Calculated properties

Compound	Space group	Theory	Result
NbGaAl4	P4/nmm, no. 129	a learned potential, on a structure that the potential relaxed and DFT didn't	volume by a learned potential, on a structure that it relaxed and DFT didn't 16.13 Å³ per atom; formation energy by a learned potential, on a structure that it relaxed and DFT didn't -0.248 eV per atom; energy above rivals by a learned potential, on a structure that it relaxed and DFT didn't 55 meV per atom
Ta2CdC	P63/mmc, no. 194	r²SCAN+rVV10	formation energy -0.41 eV/atom